We ran WC on AgPt5(100) in No. 65 (7.9 Å film) (remark: doubtful: it includes the strain energy of another functional's geometry) and found that its surface energy γ is 1.98 J m-2.
We ran PBEsol on Co7Nb2(001) in No. 12 (5.8 Å film) and found that its surface energy γ is 2.84 J m-2.
We ran PBEsol on chi-Fe5C2(001) (9.7 Å film) and found that its surface energy γ is 3.07 J m-2.
When Pd3Pt2Y(0001) in No. 166 (7.0 Å film) is calculated with r2SCAN, the surface energy γ is 1.55 J m-2.